(11-20) rhombohedral LaCaPTe surface (space group #160)
functional: r²SCAN
adsorption energy of whole H2 in r2SCAN: -0.17 eV

Rh3Pt4As8P6 (space group P21/c), (100) surface, slab: large
functional: r²SCAN
adsorption energy of H by r2SCAN: -0.44 eV

tetragonal WTi<sub>15</sub>Sc<sub>4</sub>N<sub>20</sub> (space group #83), neutral N vacancy (V<sub>N</sub>), N-rich
functional: r²SCAN
defect formation energy: 1.38 eV

cubic SnS (space group #198)
functional: r2SCAN+rVV10
density: 4.71 g/cm³
energy above competing phases: 52 meV/atom
cohesive energy: 3.74 eV/atom
lab value: SnS (Pnma): cohesive energy 682 kJ/mol, or 3.53 eV per atom (heats of formation); SnS (orthorhombic, Pnma): density 5.08 g/cm³